First-principles data

ordered W₀.₅Mo₀.₅N [P-6m2], +1.8% shear strain between [11-20] and [0001] by DFT (PBE) -> nearest-neighbor distance averaged over all atoms 2.162 Å, shortest center-to-vertex distance in the W coordination polyhedron 2.159 Å, maximum first-shell bond length around tungsten 2.217 Å
Bi₅SbTe₉, two-dimensional crystal, -0.5% biaxial strain in its plane by DFT (PBEsol) -> nearest-neighbor distance averaged over all atoms 3.051 Å, thickness excluding van der Waals radii 7.571 Å, shortest center-to-vertex distance in the Sb coordination polyhedron 2.952 Å, maximum first-shell bond length around antimony 3.179 Å
RuCuCo [Imm2], on the lattice of RuIrCo by DFT (PBE) -> nearest-neighbor distance averaged over all atoms 2.584 Å, mean distance d_avg of the 12 nearest atoms from the Cu site 2.648 Å
K₂CoPdF₆ [P4/mmm], on the lattice of K2CoNiF6 by DFT (PBEsol) -> nearest-neighbor distance averaged over all atoms 2.096 Å
titanium orthosilicate (TiSiO₄) [Cmmm], +1% biaxial strain in the (001) plane, other dimensions held by DFT (PBE) -> nearest-neighbor distance averaged over all atoms 1.850 Å, shortest center-to-vertex distance in the Ti coordination polyhedron 1.929 Å, maximum first-shell bond length around titanium 2.047 Å
cadmium gallate (CdGa₂O₄) [R3m], +1.5% shear strain between [1-100] and [0001] by DFT (PBEsol) -> nearest-neighbor distance averaged over all atoms 1.960 Å, shortest center-to-vertex distance in the Ga coordination polyhedron 1.846 Å, maximum first-shell bond length around gallium 2.069 Å
Zr₂PtNiGe₂ [P-4m2], on the lattice of Ti2PtNiGe2 by r2SCAN meta-GGA -> nearest-neighbor distance averaged over all atoms 2.472 Å, mean distance d_avg of the 10 nearest atoms from the Zr site 2.743 Å
NbTiS₄ [P-6m2], +1.12% shear strain between [11-20] and [1-100] by r2SCAN+D3(BJ) -> nearest-neighbor distance averaged over all atoms 2.449 Å, shortest center-to-vertex distance in the Ti coordination polyhedron 2.429 Å, maximum first-shell bond length around titanium 2.438 Å
Bi₂TeI₂, two-dimensional crystal by DFT-LDA -> nearest-neighbor distance averaged over all atoms 3.170 Å, thickness excluding van der Waals radii 6.117 Å, unit-cell parameter a 4.821 Å, mean distance d_avg of the 6 nearest atoms from the Bi site 3.176 Å
TaNbV₂O₁₀ [Pm], +3.38% shear strain between [010] and [100] by DFT (PBE) -> nearest-neighbor distance averaged over all atoms 1.772 Å, shortest center-to-vertex distance in the V coordination polyhedron 1.596 Å, maximum first-shell bond length around vanadium 1.758 Å
PtNi₇Si₈ [Cm], +3% uniaxial strain along [010], other dimensions held by DFT (PBE) -> nearest-neighbor distance averaged over all atoms 2.321 Å, shortest center-to-vertex distance in the Pt coordination polyhedron 2.394 Å, maximum first-shell bond length around platinum 2.798 Å
Fe₃Rh [Fm-3m], on the lattice of Fe3Al by DFT (PBEsol) -> nearest-neighbor distance averaged over all atoms 2.452 Å, mean distance d_avg of the 8 nearest atoms from the Rh site 2.452 Å
CoNi₂Cu₂ [R3m], +1.5% biaxial strain in the (0001) plane, other dimensions held by r2SCAN meta-GGA -> nearest-neighbor distance averaged over all atoms 2.489 Å, shortest center-to-vertex distance in the Cu coordination polyhedron 2.504 Å, maximum first-shell bond length around copper 2.563 Å
VTaCSi [R3m], +2.4% biaxial strain in the (0001) plane, other dimensions held by DFT (PBE) -> nearest-neighbor distance averaged over all atoms 2.262 Å, shortest center-to-vertex distance in the Ta coordination polyhedron 2.190 Å, maximum first-shell bond length around tantalum 2.190 Å
Ga₃AlP₃As [Cm], +3% biaxial strain in the (001) plane, other dimensions held by DFT (PBE) -> nearest-neighbor distance averaged over all atoms 2.432 Å, shortest center-to-vertex distance in the P coordination polyhedron 2.398 Å, maximum first-shell bond length around phosphorus 2.456 Å
cadmium fluoride (CdF₂), two-dimensional crystal, +3.2% uniaxial strain along a shortest lattice vector by DFT (PBE) -> nearest-neighbor distance averaged over all atoms 2.252 Å, thickness excluding van der Waals radii 1.958 Å, shortest center-to-vertex distance in the F coordination polyhedron 2.252 Å, maximum first-shell bond length around fluorine 2.304 Å, in-plane transverse strain -1.170 %
RbNbCl₆, two-dimensional crystal by DFT (PBEsol) -> nearest-neighbor distance averaged over all atoms 2.491 Å, thickness excluding van der Waals radii 9.748 Å, unit-cell parameter a 7.050 Å, mean distance d_avg of the 8 nearest atoms from the Rb site 3.496 Å
TiCrCSi [R3m], on the lattice of TiMoCSi by r2SCAN meta-GGA -> nearest-neighbor distance averaged over all atoms 2.202 Å, mean distance d_avg of the 3 nearest atoms from the Cr site 2.023 Å
PdNiGe [P4/nmm], +3% biaxial strain in the (001) plane, other dimensions held by DFT (PBEsol) -> nearest-neighbor distance averaged over all atoms 2.417 Å, shortest center-to-vertex distance in the Pd coordination polyhedron 2.472 Å, maximum first-shell bond length around palladium 3.151 Å
NbMoN₂ [Imm2], +3% biaxial strain in the (001) plane, other dimensions held by r2SCAN meta-GGA -> nearest-neighbor distance averaged over all atoms 2.232 Å, shortest center-to-vertex distance in the Mo coordination polyhedron 2.230 Å, maximum first-shell bond length around molybdenum 2.271 Å
PtNiAl₂ [P4/mmm], +2.25% shear strain between [010] and [001] by DFT (PBEsol) -> nearest-neighbor distance averaged over all atoms 2.518 Å, shortest center-to-vertex distance in the Ni coordination polyhedron 2.486 Å, maximum first-shell bond length around nickel 2.524 Å
hafnium oxide (HfO₂), two-dimensional crystal by DFT (PBEsol) -> nearest-neighbor distance averaged over all atoms 2.098 Å, thickness excluding van der Waals radii 1.938 Å, unit-cell parameter a 3.223 Å, mean distance d_avg of the 3 nearest atoms from the O site 2.098 Å
In₆Te₂Se₃S [Cm], -4.5% biaxial strain in the (010) plane, other dimensions held by PBE+D3(BJ) -> nearest-neighbor distance averaged over all atoms 2.630 Å, shortest center-to-vertex distance in the S coordination polyhedron 2.511 Å, maximum first-shell bond length around sulfur 2.554 Å
Sb₂Se₂Te, two-dimensional crystal, +1.5% biaxial strain in its plane by DFT (PBE) -> nearest-neighbor distance averaged over all atoms 2.944 Å, thickness excluding van der Waals radii 6.890 Å, shortest center-to-vertex distance in the Sb coordination polyhedron 2.842 Å, maximum first-shell bond length around antimony 3.048 Å
Nb₂CO [P-6m2], +1.5% shear strain between [11-20] and [1-100] by DFT (PBE) -> nearest-neighbor distance averaged over all atoms 2.245 Å, shortest center-to-vertex distance in the O coordination polyhedron 2.295 Å, maximum first-shell bond length around oxygen 2.308 Å
ordered Ge₀.₅Si₀.₅O₂ [Cmmm], +1.5% shear strain between [010] and [100] by DFT (PBE) -> nearest-neighbor distance averaged over all atoms 1.824 Å, shortest center-to-vertex distance in the Si coordination polyhedron 1.809 Å, maximum first-shell bond length around silicon 1.821 Å
V₃SSe₂Te₃, two-dimensional crystal by rev-vdW-DF2 -> nearest-neighbor distance averaged over all atoms 2.526 Å, thickness excluding van der Waals radii 16.47 Å, unit-cell parameter a 3.458 Å, mean distance d_avg of the 6 nearest atoms from the V site 2.574 Å
AuSn₂ [Fm-3m], on the lattice of AuIn2 by DFT (PBEsol) -> nearest-neighbor distance averaged over all atoms 2.829 Å, mean distance d_avg of the 4 nearest atoms from the Sn site 2.829 Å
ordered Hf₀.₇₅Zr₀.₂₅O₂ [Amm2], +1.5% biaxial strain in the (001) plane, other dimensions held by DFT (PBE) -> nearest-neighbor distance averaged over all atoms 2.079 Å, shortest center-to-vertex distance in the O coordination polyhedron 2.074 Å, maximum first-shell bond length around oxygen 2.092 Å
cubic cesium lead bromide [Pm-3m], +3% shear strain between [110] and [001] by DFT (PBEsol) -> nearest-neighbor distance averaged over all atoms 3.176 Å, shortest center-to-vertex distance in the Cs coordination polyhedron 4.115 Å, maximum first-shell bond length around cesium 4.203 Å
ScAsSe₂Te, two-dimensional crystal, on the lattice of ScSbSe2Te by DFT (PBEsol) -> nearest-neighbor distance averaged over all atoms 2.748 Å, thickness excluding van der Waals radii 6.312 Å, mean distance d_avg of the 6 nearest atoms from the As site 2.768 Å
La₂O₂Sb₂Se₃S, two-dimensional crystal by DFT (PBE) -> nearest-neighbor distance averaged over all atoms 2.530 Å, thickness excluding van der Waals radii 11.29 Å, unit-cell parameter a 4.080 Å, mean first-shell distance at the Sb site 2.773 Å